Calculated properties

Q: What does DFT-LDA give for tetragonal Pb$_{2}$CdSnTe$_{4}$ in #123 (P4mm order with 57% unlike pairs) (remark: doubtful: it includes the strain energy of another functional's geometry)?
A: The total energy with respect to the P4mm configuration with 29% unlike-atom pairs is 5.806 meV per atom.